Simulation summary

HSE06 on r2SCAN geometries run on a-InGaZnO4 obtained at a quenching rate of 270 K ps⁻¹, O atom (bonded to 2 Ga and 1 Zn at 1.83 to 1.97 Å), quenched, defect-free, sample ID 4 (remark: such values missed their lab check; a learned potential made the glass) finished: ¹⁷O C_Q = 6.16 MHz